Simulation summary

| crystal | symmetry | functional | result |
|---|---|---|---|
| Nb10Si6C | P-31m, no. 162 | r2SCAN | (s11 + s12) at T = 0 K 2.15 1/TPa; elastic compliance S13 at 0 K -0.65 1/TPa; elastic compliance S33 at 0 K 3.11 1/TPa |
| V2B3 | Cmcm, no. 63 | r2SCAN | elastic compliance S11 at 0 K 2.17 1/TPa; elastic compliance S22 at 0 K 1.59 1/TPa; elastic compliance S33 at 0 K 1.62 1/TPa; elastic compliance S12 at 0 K -0.36 1/TPa; elastic compliance S13 at 0 K -0.38 1/TPa; elastic compliance S23 at 0 K -0.18 1/TPa |
| Zr2Cu | I4/mmm | r2SCAN | (s11 + s12) at T = 0 K 7.52 1/TPa; elastic compliance S13 at 0 K -4.59 1/TPa; elastic compliance S33 at 0 K 12.2 1/TPa |
| Mg3V2O8 | R-3m, no. 166 | r2SCAN | (s11 + s12) at T = 0 K 4.64 1/TPa; elastic compliance S13 at 0 K -1.58 1/TPa; elastic compliance S33 at 0 K 5.32 1/TPa |
| 2H-NbSe2 | - | r2SCAN+rVV10 | (s11 + s12) at T = 0 K 5.16 1/TPa; elastic compliance S13 at 0 K -1.38 1/TPa; elastic compliance S33 at 0 K 26.0 1/TPa |
| CaSnO3 | R-3, no. 148 | r2SCAN | (s11 + s12) at T = 0 K 3.27 1/TPa; elastic compliance S13 at 0 K -1.41 1/TPa; elastic compliance S33 at 0 K 6.76 1/TPa |
| Mn3O4 | I41/amd, no. 141 | r2SCAN+U | (s11 + s12) at T = 0 K 4.54 1/TPa; elastic compliance S13 at 0 K -2.87 1/TPa; elastic compliance S33 at 0 K 9.77 1/TPa |
| CrWO4 | Cmmm, no. 65 | r2SCAN+U | elastic compliance S11 at 0 K 2.01 1/TPa; elastic compliance S22 at 0 K 2.77 1/TPa; elastic compliance S33 at 0 K 2.66 1/TPa; elastic compliance S12 at 0 K 0.13 1/TPa; elastic compliance S13 at 0 K -0.65 1/TPa; elastic compliance S23 at 0 K -1.08 1/TPa |
| Y2MgCu2 | P4/mbm, no. 127 | r2SCAN | (s11 + s12) at T = 0 K 13.5 1/TPa; elastic compliance S13 at 0 K -8.78 1/TPa; elastic compliance S33 at 0 K 23.7 1/TPa |
| MgCdGe2P4 | I-4 | r2SCAN | (s11 + s12) at T = 0 K 10.8 1/TPa; elastic compliance S13 at 0 K -6.65 1/TPa; elastic compliance S33 at 0 K 19.0 1/TPa |
| MgPtSi | Pnma, no. 62 | r2SCAN | elastic compliance S11 at 0 K 6.04 1/TPa; elastic compliance S22 at 0 K 7.00 1/TPa; elastic compliance S33 at 0 K 6.86 1/TPa; elastic compliance S12 at 0 K -0.27 1/TPa; elastic compliance S13 at 0 K -1.93 1/TPa; elastic compliance S23 at 0 K -3.75 1/TPa |
| WSeS | P-6m2, no. 187 | r2SCAN+rVV10 | (s11 + s12) at T = 0 K 3.66 1/TPa; elastic compliance S13 at 0 K -0.78 1/TPa; elastic compliance S33 at 0 K 21.4 1/TPa |
| Cu3SbSe4 | I-42m, no. 121 | r2SCAN | (s11 + s12) at T = 0 K 14.9 1/TPa; elastic compliance S13 at 0 K -9.75 1/TPa; elastic compliance S33 at 0 K 24.9 1/TPa |
| orthorhombic perovskite CaVO3 | - | r2SCAN+U | elastic compliance S11 at 0 K 4.54 1/TPa; elastic compliance S22 at 0 K 4.26 1/TPa; elastic compliance S33 at 0 K 4.27 1/TPa; elastic compliance S12 at 0 K -1.38 1/TPa; elastic compliance S13 at 0 K -1.51 1/TPa; elastic compliance S23 at 0 K -0.87 1/TPa |
| HgZn3O4 | Pmn21, no. 31 | r2SCAN | elastic compliance S11 at 0 K 11.8 1/TPa; elastic compliance S22 at 0 K 11.9 1/TPa; elastic compliance S33 at 0 K 8.51 1/TPa; elastic compliance S12 at 0 K -6.03 1/TPa; elastic compliance S13 at 0 K -3.07 1/TPa; elastic compliance S23 at 0 K -3.15 1/TPa |
| MoRu3 | P-6m2, no. 187 | r2SCAN | (s11 + s12) at T = 0 K 1.64 1/TPa; elastic compliance S13 at 0 K -0.53 1/TPa; elastic compliance S33 at 0 K 2.07 1/TPa |
| LN-type ZnSnO3 | - | r2SCAN | (s11 + s12) at T = 0 K 2.74 1/TPa; elastic compliance S13 at 0 K -1.27 1/TPa; elastic compliance S33 at 0 K 4.92 1/TPa |
| Gd2ZrO5 | Cmcm, no. 63 | r2SCAN | elastic compliance S11 at 0 K 6.76 1/TPa; elastic compliance S22 at 0 K 5.56 1/TPa; elastic compliance S33 at 0 K 5.02 1/TPa; elastic compliance S12 at 0 K -2.59 1/TPa; elastic compliance S13 at 0 K -1.40 1/TPa; elastic compliance S23 at 0 K -1.16 1/TPa |
| Ag2GeS3 | Cmc21, no. 36 | r2SCAN | elastic compliance S11 at 0 K 29.1 1/TPa; elastic compliance S22 at 0 K 23.9 1/TPa; elastic compliance S33 at 0 K 17.4 1/TPa; elastic compliance S12 at 0 K -13.8 1/TPa; elastic compliance S13 at 0 K -5.74 1/TPa; elastic compliance S23 at 0 K -6.55 1/TPa |
| TiS | P-6m2, no. 187 | r2SCAN | (s11 + s12) at T = 0 K 3.58 1/TPa; elastic compliance S13 at 0 K -0.89 1/TPa; elastic compliance S33 at 0 K 3.38 1/TPa |
| orthorhombic perovskite SrHfO3 | Pnma, no. 62 | r2SCAN | elastic compliance S11 at 0 K 4.34 1/TPa; elastic compliance S22 at 0 K 3.91 1/TPa; elastic compliance S33 at 0 K 4.53 1/TPa; elastic compliance S12 at 0 K -0.78 1/TPa; elastic compliance S13 at 0 K -1.46 1/TPa; elastic compliance S23 at 0 K -1.08 1/TPa |
| marcasite-type RuTe2 | - | r2SCAN | elastic compliance S11 at 0 K 7.01 1/TPa; elastic compliance S22 at 0 K 4.28 1/TPa; elastic compliance S33 at 0 K 6.01 1/TPa; elastic compliance S12 at 0 K -1.09 1/TPa; elastic compliance S13 at 0 K -2.59 1/TPa; elastic compliance S23 at 0 K -0.55 1/TPa |
| CaC2O2N2 | R3c, no. 161 | r2SCAN | (s11 + s12) at T = 0 K 4.63 1/TPa; elastic compliance S13 at 0 K -1.72 1/TPa; elastic compliance S33 at 0 K 14.0 1/TPa |
| ZnAlPSe | R3m, no. 160 | r2SCAN | (s11 + s12) at T = 0 K 6.02 1/TPa; elastic compliance S13 at 0 K -1.61 1/TPa; elastic compliance S33 at 0 K 7.54 1/TPa |
| BaCu2O3 | Cmmm | r2SCAN | elastic compliance S11 at 0 K 6.00 1/TPa; elastic compliance S22 at 0 K 5.24 1/TPa; elastic compliance S33 at 0 K 11.0 1/TPa; elastic compliance S12 at 0 K -2.45 1/TPa; elastic compliance S13 at 0 K -1.16 1/TPa; elastic compliance S23 at 0 K -1.45 1/TPa |
| Bi2In4S9 | P-3c1, no. 165 | r2SCAN | (s11 + s12) at T = 0 K 8.10 1/TPa; elastic compliance S13 at 0 K -4.20 1/TPa; elastic compliance S33 at 0 K 14.0 1/TPa |
| SrPdSn3 | I4mm, no. 107 | r2SCAN | (s11 + s12) at T = 0 K 14.8 1/TPa; elastic compliance S13 at 0 K -8.90 1/TPa; elastic compliance S33 at 0 K 22.0 1/TPa |
| CaRh2Ge2 | I4/mmm, no. 139 | r2SCAN | (s11 + s12) at T = 0 K 4.44 1/TPa; elastic compliance S13 at 0 K -1.88 1/TPa; elastic compliance S33 at 0 K 7.71 1/TPa |
| BaY2PdO5 | P4/mbm, no. 127 | r2SCAN | (s11 + s12) at T = 0 K 3.54 1/TPa; elastic compliance S13 at 0 K -1.01 1/TPa; elastic compliance S33 at 0 K 4.01 1/TPa |
| SiO2 | I-42d | r2SCAN | (s11 + s12) at T = 0 K 23.6 1/TPa; elastic compliance S13 at 0 K -4.13 1/TPa; elastic compliance S33 at 0 K 12.3 1/TPa |
| Ti3B4 | Immm, no. 71 | r2SCAN | elastic compliance S11 at 0 K 1.76 1/TPa; elastic compliance S22 at 0 K 2.57 1/TPa; elastic compliance S33 at 0 K 2.06 1/TPa; elastic compliance S12 at 0 K -0.36 1/TPa; elastic compliance S13 at 0 K -0.09 1/TPa; elastic compliance S23 at 0 K -0.52 1/TPa |
| La5Sn3 | P63/mcm, no. 193 | r2SCAN | (s11 + s12) at T = 0 K 9.93 1/TPa; elastic compliance S13 at 0 K -4.60 1/TPa; elastic compliance S33 at 0 K 19.9 1/TPa |